Calculated properties

| Crystal | Space group | Case | Method | Remark | Result | expt. |
|---|---|---|---|---|---|---|
| cesium tin fluoride Cs4SnF3 | I-43m, #217 | - | r²SCAN | - | formation energy -2.20 eV per atom | - |
| manganese nickel germanide Mn3NiGe3 | Pnma, #62 | (100) face | r²SCAN | - | work function 4.69 eV | - |
| polar corundum GaFeO3 | - | - | r2SCAN+U | - | density 5.81 g/cm³; energy above competing phases 28 meV/atom | GaFeO3 (Pna21): density = 5330 kg/m³, or 5.33 g/cm³ |
| BiOS | I4/mmm, #139 | neutral missing Bi atom (VBi), Bi-rich limit | r2SCAN+rVV10 | - | formation energy 3.45 eV | - |
| Sc4Te4Se | I4/m, #87 | - | r²SCAN | - | density 5.33 g/cm³; energy above competing phases 55 meV/atom; cohesive energy 4.57 eV/atom; states at Fermi level 0.61 per eV per atom | - |
| ordered In0.25Al0.75Sb | Pmn2_1, #31 | - | HSE | - | theoretical band gap 1.38 eV | - |
| tin oxide Sn5O6 | P2_1, #4 | - | r²SCAN | - | bulk modulus 23 GPa | - |
| hafnium iron silicide HfFeSi2 | Pbam, #55 | - | r²SCAN | - | volume 14.0 Å³ per atom | - |
| iridium sulfide Ir3S8 | R-3, #148 | (10-11) face | r²SCAN | on (10−11), next to Ir | barrier to splitting gaseous CH4 in r2SCAN 0.66 eV; barrier to splitting adsorbed CH4 in r2SCAN 0.77 eV; transition-state energy for splitting CH4 in r2SCAN 0.66 eV; energy of CH4's fragments side by side in r2SCAN -0.19 eV | - |
| Zr3WRe5 | R-3 | - | r²SCAN | - | formation energy -0.37 eV per atom | - |
| MoCu3AsSe3 | Cm, #8 | - | r²SCAN | - | magnetic moment 0.00 μB per atom | - |
| potassium vanadium telluride KV3Te3 | P-1, #2 | - | r2SCAN+rVV10 | - | formation energy -0.69 eV per atom | - |
| ordered Ti3In0.5Ga0.5 | Pm-3, #200 | - | GGA-PBEsol | - | volume 16.5 Å³ per atom | - |
| PtAl3 | Cmcm | (021) surface | r²SCAN | - | work function 4.38 eV | - |
| calcium silver telluride CaAg2Te2 | P-3m1, #164 | - | HSE | - | theoretical band gap 1.82 eV | - |
| barium bismuth aluminum oxide Ba2BiAlO6 | P6_3mc, #186 | - | r²SCAN | - | bulk modulus 133 GPa | - |
| ScLu2SiC | Cmcm, #63 | He interstitial defect (He(i)) | r²SCAN | - | change of the cell's net moment with one He atom added 1.23 μB | - |
| Sn16Zn15GeO48 | R3, #146 | - | r2SCANh | - | theoretical band gap with spin-orbit coupling 1.23 eV; density 6.88 g/cm³; energy above competing phases 64 meV/atom | - |
| Be2Al5Si2As9 | C2 | - | HSE | - | formation energy -0.44 eV per atom | - |
| barium tungsten rhenium oxide Ba2WRe2O12 | C2/c, #15 | - | r²SCAN | - | density 5.54 g/cm³; energy above competing phases 27 meV/atom; cohesive energy 6.02 eV/atom | - |
| Ag3S2O7 | P-1 | - | r²SCAN | - | formation energy -0.98 eV per atom | - |
| Ga4SbAs2P | Pmn2_1, #31 | - | r2SCAN+rVV10 | - | magnetic moment 0.00 μB per atom | - |
| calcium tin sulfide CaSnS2 | R-3m, #166 | - | HSE06+D3 | - | theoretical least direct gap 1.73 eV; theoretical band gap with spin-orbit coupling 1.69 eV; density 3.99 g/cm³; energy above competing phases 101 meV/atom | - |
| Zn4Se3Br2 | I-4m2, #119 | - | r2SCAN+rVV10 | - | formation energy -0.89 eV per atom | - |
| Ag3Ru2SbS6O24 | P1, #1 | - | r2SCAN+U | - | volume 13.2 Å³ per atom | - |
| MgCsTeBr | P-42m, #111 | - | r2SCAN+rVV10 | - | formation energy -1.50 eV per atom | - |
| Fe2CoSi3 | Cmmm | (151) surface | r²SCAN | - | surface energy 1.60 J/m² | - |
| intermetallic Ti6PdZn | Pmna, #53 | - | r2SCAN+rVV10 | - | density 6.00 g/cm³; energy above competing phases 3 meV/atom; cohesive energy 4.69 eV/atom; states at Fermi level 1.00 per eV per atom | - |
| barium lanthanum vanadium oxide BaLa2V2O7 | I4/mmm, #139 | - | r²SCAN | - | formation energy -3.23 eV per atom | - |
| intermetallic FeNiPt2(111) slab | P4/mmm, #123 | - | r²SCAN | - | surface energy 1.90 J/m² | - |
| KHf4Nb2N9 | C2 | - | r²SCAN | - | density 7.05 g/cm³; energy above competing phases 30 meV/atom; cohesive energy 6.63 eV/atom | - |
| Sr4SiTeSe | I2_12_12_1, #24 | - | HSE | - | theoretical least direct gap 1.36 eV | - |